Calculated properties

Calculations on C1 Si1 [Pnma] (start: r²SCAN, carriers: holes) with G₀W₀@r2SCAN yield a hole mass by G0W0, in the lightest direction of 0.35 mₑ, a hole mass by G0W0, in the heaviest direction of 2.74 mₑ, an assured density-of-states mass of the holes by G0W0 of 1.28 mₑ, a complexity factor of the holes by G0W0 of 2.1 and an assured complexity factor of the holes by G0W0 of 2.1.
With G₀W₀@HSE06, we obtain for Hf1 O6 Ra2 Ti1 [Fm-3m] (start: HSE06, carriers: holes) a hole mass by G0W0, in the lightest direction of 1.37 mₑ, a hole mass by G0W0, in the heaviest direction of 1.37 mₑ, an assured density-of-states mass of the holes by G0W0 of 1.93 mₑ, a complexity factor of the holes by G0W0 of 1.7 and an assured complexity factor of the holes by G0W0 of 1.7.